DFT results

With DFT (r2SCAN), we obtain for Co6BeP4 [P-6m2] a calculated density of 6.62 g cm⁻³, a formation energy ΔEcp relative to the most competing phases of -8 meV per atom, a crystal binding energy relative to isolated atoms of 4.62 eV per atom and a N(EF) of 0.38 per eV per atom.